| Crystal | System | Method | Energy of mixing from HfPt3S3Se5 and HfPt3S3Te5 as such sheets [meV/atom] |
|---|---|---|---|
| HfPt3S3Te2Se3 | 2D sheet | CHGNet 0.3.0 (machine-learned potential) | -11.49 |